Simulation summary

[ωB97M-V/SMD//B3LYP-D4 with no outer waters] aqueous [Ru(C3H2O4)3]³⁻, octahedral, doublet, ligand bound by 6 carboxyl O; ligand, in any protonation state: malonate: lowest ruthenium–carboxyl oxygen Wiberg bond order = 0.38, WBI_max for Ru–O(carboxyl) = 0.42